First-principles data

At the DFT-r2SCAN level, the (11-20) facet of rhombohedral Ge3C (space group R-3m, rhombohedral) (film thickness 7.3 Å) shows a γ_surf of 0.84 J m-2.
At the AM05 level, Ca substituting for In in PdIn (space group Pm-3m) (1 in 16) shows a DOS within ~0.4 eV of EF of 0.365 states/eV per atom.